Formula, Symmetry, Case, Method, Remark, Mean phonon thermal conductivity κph at 300 K calculated using r2SCAN with a Hubbard U correction [W/mK], Minimum over directions of the lattice thermal conductivity κl at 300 K from Boltzmann transport using r2SCAN with a Hubbard U correction [W/mK], "Lattice thermal conductivity anisotropy κ_max/κ_min at 300 K (r2SCAN+U, BTE)"
monoclinic AlFeLa2O6, "P21/c, No. 14", temperature: 300, Boltzmann equation in r2SCAN+U, without scattering by spins, 4.39, 3.48, 1.42